DFT results

OFR2 run on Ti5C2N3 in P-6m2, no. 187 finished: calculated band gap = 0.00 eV
GGA-PBEsol run on Sc5Co4Fe in P4/mmm, no. 123 finished: formation enthalpy = -0.30 eV/atom